Calculated properties

| Crystal | Symmetry | Case | Method | ΔHf [eV/atom] | lab value |
|---|---|---|---|---|---|
| Ca(VxSc1−x)2O4 (x = 0.25) | P21/c, No. 14 | chemically disordered alloy | r²SCAN+U | -3.53 | - |
| TlCu4S3 | P4/mmm | - | r²SCAN | -0.30 | - |
| Zn(TaxSb1−x)2O6 (x = 0.75) | P42/mnm, No. 136 | chemically disordered alloy | r²SCAN | -2.49 | - |
| Al2Si2O5(OH)4 | Cc | - | r²SCAN+rVV10 | -2.46 | formation enthalpy = -983.5 kcal/mol (dickite, 298 K) |
| SnxZr1−xSe2 (x = 0.636) | P-3m1, No. 164 | chemically disordered alloy | r²SCAN+rVV10 | -0.81 | - |
| Ba8ZrTi7O24 | I4mm | - | r²SCAN | -3.43 | - |
| SrAl2Cl8 | P2/c | - | r²SCAN+rVV10 | -2.16 | - |
| RuSi1−xHfx (x = 0.267) | Pm-3m, No. 221 | chemically disordered alloy | r²SCAN | -0.70 | - |
| MgxZn1−xV2O6 (x = 0.357) | C2/m, No. 12 | chemically disordered alloy | r²SCAN | -2.45 | - |
| NixPd1−xSi (x = 0.25) | Pnma, No. 62 | chemically disordered alloy | r²SCAN | -0.48 | - |
| titanite-type CaGe2O5 | C2/c | - | r²SCAN | -2.28 | - |
| SrWxMo1−xO4 (x = 0.1) | I41/a, No. 88 | chemically disordered alloy | r²SCAN | -2.78 | - |
| In2SiGeO7 | C2/m | random alloy | r²SCAN | -2.17 | - |
| SnxCr1−xSe2 (x = 0.857) | P-3m1, No. 164 | chemically disordered alloy | r²SCAN+rVV10 | -0.46 | - |
| In2Si2O7 | C2/m | - | r²SCAN | -2.51 | - |
| Sc3.875Al0.125C3 | I-43d, No. 220 | chemically disordered alloy | r²SCAN | -0.62 | - |